Computed values

| formula | symmetry | system | method | ⟨vF⟩ [×10⁵ m/s] |
|---|---|---|---|---|
| CaCuSn | No. 44 | r2SCAN structure, axes a < c < b | LAK | 5.62 |